Computed values

Within r2SCAN+rVV10, Si3B2C3S2 in P3m1, no. 156 is found to have a crystal density of 2.89 g/cm3, a ΔE vs. competing phases of 31 meV per atom and a cohesive energy (E_coh) of 6.00 eV/atom.